Computed values

Within LAK on r²SCAN geometries, a Ga atom (bonded to 4 O; 3.40 Å from the defect) at interstitial H (charge -1; as a hydroxyl; nearest metals Zn at 2.3 Å, Zn at 2.5 Å, Zn at 2.6 Å, In at 2.7 Å and Ga at 3.3 Å) in InGaZnO4 (amorphous) (remark: such values missed their lab check; a learned potential made the glass; it may ionize in a larger cell; metals trap two of the electrons, and in HSE06 such forms are almost never as stable as charge +1) is found to have a gallium-71 quadrupolar coupling C_Q of 15.8 MHz.